Task: estimate the HSE06 on r2SCAN geometries result for an In atom (bonded to 4 O; to 6 O without the defect; 2.21 Å from the defect) at an O vacancy (charge 0; the missing O was bonded to 2 In, 1 Ga and 1 Zn; nearest metals Ga at 1.4 Å, In at 2.0 Å, In at 2.2 Å, Zn at 2.6 Å and Ga at 3.2 Å) in amorphous mixed oxide of indium, gallium and zinc in the atomic proportions 3:1:1 (remark: such values missed their lab check, which had only other elements; a learned potential made the glass; it may ionize in a larger cell; the sign means little, as η is near 1).
Answer: C_Q(¹¹⁵In) 290 MHz

Task: estimate the DFT-PBEsol result for diffusion of the pair of substitutional S and a vacancy on Rh sites along the Σ5 (310)[001] symmetric tilt grain boundary in CsCl-type RhAl (remark: not checked against measurements; a path might leave an antisite behind).
Answer: [1-30] migration barrier 4.89 eV, lowest activation energy for migration along the boundary minus that in the bulk -1.47 eV and migration barrier in the easiest direction minus the bulk's, plus the segregation energy -3.85 eV

Q: What does DFT-HSE06 give for a carbon interstitial (C_{i}) in Al4Sb3As [P-43m] (an ordered alloy) (remark: a lower state may be missing; spin-orbit coupling matters here, and is left out; this method missed its lab check)?
A: The transition level ε(0/+1) measured from the VBM is 0.28 eV, the transition level ε(0/+1) measured down from the CBM is 1.14 eV, the transition level ε(-1/0) measured from the VBM is 0.85 eV, the transition level ε(-1/0) measured down from the CBM is 0.57 eV, the transition level ε(-2/-1) measured from the VBM is 1.12 eV and the transition level ε(-2/-1) measured down from the CBM is 0.31 eV.

Task: estimate the rev-vdW-DF2 result for Ni(PF3)/Si-covered δ-Ni2Si(100) (b < a < c, Ni-terminated, 15.3 Si/nm²) (1.05 nm² cell).
Answer: sum of net atomic Bader charges over the adsorbate -0.51 e, adsorbate-induced work function change 0.17 eV and highest harmonic vibrational frequency of the adsorbate 828 cm⁻¹

Q: What does PBEsol on r2SCAN geometries give for Al on Ta's site (in the electrode's outer plane; nearest its centre are Al at 0.0 Å, O at 1.8 Å and N at 1.9 Å) in a stack of amorphous HfO2 layer between (001)-oriented TaN electrodes with an additional 4.8 oxygen atoms per square nanometre (remark: atoms' shifts narrowly missed their lab check; one small model of the interface; the stack has a lower, rebuilt form)?
A: The defect-induced ΔE_B(Ta 4f) (initial state, averaged over 2 atoms 3.0 Å from the defect center) is 0.07 eV, the defect-induced Ta 4f XPS binding energy shift in the initial-state approximation for the one atom of the lower-valued of 2 types located 3.1 Å from the center of the defect is -0.05 eV, the initial-state Ta 4f core-electron binding energy shift (ΔCEBE) induced by the defect on one atom lying 3.1 Å from its centre, the higher in value of 2 classes at that radius is 0.04 eV, the defect-induced Hf 4f BE shift in the initial-state approximation (one atom, 3.1 Å from the defect center) is -0.04 eV, the defect-induced Ta 4f BE shift in the initial-state approximation (one atom, 3.2 Å from the defect center) is 0.01 eV and the defect-induced Ta 4f BE shift in the initial-state approximation (one atom, 3.3 Å from the defect center) is -0.05 eV.

Task: estimate the DD-PBE0 on HSE06 geometries result for an aluminum–selenium defect pair (Al_{Si}–Se_{Si}) in Si (charge 0, spin 1/2, about C3v symmetry, nucleus: Si with 4 Si at 2.36 Å, 3.7 Å from the atom with the most spin, mean of 6 alike) (remark: probably depends on the cell's size).
Answer: net unpaired spin inside the atomic Voronoi polyhedron 0.013 electrons

Task: estimate the DFT-r2SCAN result for a gallium substitutional on carbon (Ga_{C}) in WC [P-6m2].
Answer: Bader charge on Ga -0.30 e, magnetic moment on the Ga atom 0 Bohr magnetons, V_rel 11.2 Å3, shortest Ga-W interatomic distance 2.33 Å and shortest Ga-C interatomic distance 2.85 Å

Q: What does rev-vdW-DF2 give for the surface reaction Rh(CH2CHCH2)3_ads → Rh(CH2CHCH2)2(CH2CHCH)_ads + H_ads on single-crystal Rh(111) (remark: this method missed its lab check; the barrier may be far too high, as the path may not begin at the reactant's lowest pose; it probably has a faster way to split)?
A: The activation energy from the adsorbed reactant is 1.13 eV.